crystal  space group  case  method  WF [eV]
(110) TiVSi4 surface  F222  8.1 Å thick layer  optB86b-vdW  4.32